r2SCAN predicts that tetragonal calcium rhodium palladium germanide (Ca2Rh3PdGe4) (P-4m2, #115) has a spectral reflectance R(λ) at 450 nm of 47 %, a spectral reflectance R(λ) at 550 nm of 56 %, a spectral reflectance R(λ) at 633 nm of 68 % and a spectral reflectance R(λ) at 650 nm of 71 %.
r2SCAN predicts that tetragonal scandium ruthenium zinc boride (Sc2Ru5ZnB2) (P4/mbm, #127) has a spectral reflectance R(λ) at 450 nm of 45 %, a spectral reflectance R(λ) at 550 nm of 42 %, a spectral reflectance R(λ) at 633 nm of 54 % and a spectral reflectance R(λ) at 650 nm of 56 %.
r²SCAN+rVV10 predicts that SrPb2Sb2 (R-3m) has a spectral reflectance R(λ) at 450 nm of 58 %, a spectral reflectance R(λ) at 550 nm of 51 %, a spectral reflectance R(λ) at 633 nm of 49 % and a spectral reflectance R(λ) at 650 nm of 49 %.
r2SCAN gives monoclinic Au5Ga intermetallic (P21/m, #11) a spectral reflectance R(λ) at 450 nm of 57 %, a spectral reflectance R(λ) at 550 nm of 73 %, a spectral reflectance R(λ) at 633 nm of 77 % and a spectral reflectance R(λ) at 650 nm of 78 %.
r2SCAN gives tetragonal Co3Ni intermetallic (P4/mmm, #123) a spectral reflectance R(λ) at 450 nm of 61 %, a spectral reflectance R(λ) at 550 nm of 61 %, a spectral reflectance R(λ) at 633 nm of 66 % and a spectral reflectance R(λ) at 650 nm of 67 %.
r2SCAN predicts that orthorhombic hafnium zinc germanide (HfZn2Ge2) (Cmcm, #63) has a spectral reflectance R(λ) at 450 nm of 60 %, a spectral reflectance R(λ) at 550 nm of 60 %, a spectral reflectance R(λ) at 633 nm of 59 % and a spectral reflectance R(λ) at 650 nm of 59 %.
r2SCAN gives hexagonal cerium copper silicide (CeCuSi) (P63/mmc, #194) a spectral reflectance R(λ) at 450 nm of 37 %, a spectral reflectance R(λ) at 550 nm of 47 %, a spectral reflectance R(λ) at 633 nm of 49 % and a spectral reflectance R(λ) at 650 nm of 50 %.
r2SCAN predicts that triclinic AgAl6 intermetallic (P-1, #2) has a spectral reflectance R(λ) at 450 nm of 85 %, a spectral reflectance R(λ) at 550 nm of 82 %, a spectral reflectance R(λ) at 633 nm of 80 % and a spectral reflectance R(λ) at 650 nm of 79 %.
r2SCAN gives tetragonal W2CuAl5 intermetallic (P4/mmm, #123) a spectral reflectance R(λ) at 450 nm of 54 %, a spectral reflectance R(λ) at 550 nm of 49 %, a spectral reflectance R(λ) at 633 nm of 49 % and a spectral reflectance R(λ) at 650 nm of 49 %.
r2SCAN gives trigonal tantalum molybdenum gallium carbide (TaMoGaC) (P-3m1, #164) a spectral reflectance R(λ) at 450 nm of 47 %, a spectral reflectance R(λ) at 550 nm of 43 %, a spectral reflectance R(λ) at 633 nm of 51 % and a spectral reflectance R(λ) at 650 nm of 54 %.
r2SCAN predicts that tetragonal scandium rhodium gold boride (Sc2Rh5AuB2) (P4/mbm, #127) has a spectral reflectance R(λ) at 450 nm of 51 %, a spectral reflectance R(λ) at 550 nm of 57 %, a spectral reflectance R(λ) at 633 nm of 59 % and a spectral reflectance R(λ) at 650 nm of 60 %.
r2SCAN predicts that YSc2N (R-3m) has a spectral reflectance R(λ) at 450 nm of 36 %, a spectral reflectance R(λ) at 550 nm of 40 %, a spectral reflectance R(λ) at 633 nm of 50 % and a spectral reflectance R(λ) at 650 nm of 51 %.